Simulation summary

Calculations on the (010) facet of yttrium scandium nitride (Y₂Sc₃N₅) (Immm, #71) (7.0 Å thin film) with DFT (PBEsol) yield an ionization potential of 3.32 eV.